ωB97M-V//ωB97X-D3(BJ) predicts that the gas-phase ligand exchange MgCp2 + Al(CH3)3 → Mg(CH3)Cp + Al(CH3)2Cp (remark: not checked against measurements) has a reaction enthalpy at 298 K of 74.8 kJ/mol, a Gibbs energy of reaction at 100 °C and 1 bar of 68.1 kJ/mol, a Gibbs energy of reaction at 200 °C and 1 bar of 66.4 kJ/mol, a Gibbs energy of reaction at 300 °C and 1 bar of 64.6 kJ/mol and a Gibbs energy of reaction at 400 °C and 1 bar of 62.8 kJ/mol.

rev-vdW-DF2 gives the dissociation of SiOC(CH$_{3}$)(CHC(CH$_{3}$)(O))* into acac* and Si* on Ir(100) (acac: acetylacetonate) (remark: this method missed its lab check; the barrier may be too low, as DFT didn't follow the whole path) an activation barrier from the adsorbed reactant of 0.50 eV.

r2SCAN+rVV10//rev-vdW-DF2 gives SiH$_{3}$SiH$_{2}$SiH$_{2}$(ads) on Si-terminated t-WSi$_{2}$(112) (Br precoverage = 6.4 nm⁻²) (in-plane cell area 1.24 nm²) (remark: the same calculation in rev-vdW-DF2 missed its lab check on clean surfaces; the surface itself rearranges; the layer rearranges into a lower form than its reference) a formation energy (against SiH4(g) and H2(g)) of 0.33 eV and a change in adsorption energy from the clean surface (positive if weaker) of 1.44 eV.

DD-RSH-CAM predicts that antimony substituting for zinc in magnesium zinc selenide MgZn$_{3}$Se$_{4}$ (P$\bar{4}$3m) (atomically ordered alloy) has a transition level above valence band (0/-1) of 2.94 eV and a transition level below conduction band (0/-1) of 0.43 eV.